Calculated properties

r²SCAN predicts that rhombohedral ThHg6 (10-11) in #148 (remark: perhaps lowered by a distortion) has a surface energy per unit area of 0.50 J/m2.
r²SCAN gives the (10-12) surface of Lu5Pb3 in P63/mcm a surface energy per unit area of 1.07 J/m2.
r2SCAN+rVV10 predicts that elemental bismuth-II (001) has a surface energy per unit area of 0.38 J/m2. As measured, Bi (phase not stated) has a mean surface energy of 0.55 J/m² (523 K).
r²SCAN gives the (100) surface of AgZnMn4Se8 in F-43m a surface energy per unit area of 0.42 J/m2.
r²SCAN predicts that chalcopyrite-type CuPN2 (102) has a surface energy per unit area of 1.65 J/m2.
r2SCAN+rVV10 predicts that trigonal BaGeTeO6 (0001) in #149 has a surface energy per unit area of 1.07 J/m2.
r2SCAN+rVV10 predicts that the (311) surface of Ga3AlP4 in P-43m has a surface energy per unit area of 1.33 J/m2.
r2SCAN+rVV10 predicts that hexagonal Rb3Se2S (21-30) in #189 (remark: may be polar) has a surface energy per unit area of 0.34 J/m2.